Simulation summary

Q: What does r2SCAN+rVV10 give for Al2P (space group #164)?
A: The cell volume per atom is 16.6 Å^3/atom.

Task: estimate the r²SCAN result for GaNScY2 (space group #123).
Answer: cell volume per atom 19.8 Å^3/atom

Q: What does HSE06 give for AgBiOTe (space group #129)?
A: The cell volume per atom is 21.1 Å^3/atom.

Q: What does rev-vdW-DF2 give for S4TeZn5 (space group #119)?
A: The cell volume per atom is 21.7 Å^3/atom.

Task: estimate the HSE06 result for Cd4STe3 (space group #160).
Answer: cell volume per atom 32.7 Å^3/atom

Q: What does GGA-PBEsol give for LaNi2PN (space group Cmcm)?
A: The cell volume per atom is 13.4 Å^3/atom.

Q: What does HSE06 give for As4BIn4P (space group #44)?
A: The cell volume per atom is 24.5 Å^3/atom.

Task: estimate the r²SCAN result for Be2HgS4Zn (space group #111) ((001)-plane biaxial strain: +0.5%).
Answer: cell volume per atom 18.3 Å^3/atom